clean Ir(111) surface, As atom (bonded to 3 H, and to Ir of the surface) of intact adsorbed AsH3, adsorbed at a surface density of 0.98 × 10¹⁴ per cm² | r2SCAN ΔSCF on r2SCAN+rVV10 geometries (remark: its lab check passed, but had no case like this; its calibration, in a metal, may not carry over; at best metastable, as a reacted form is lower) | As 3d5/2 BE (vs. EF, one-point calibration to experiment) 42.62 eV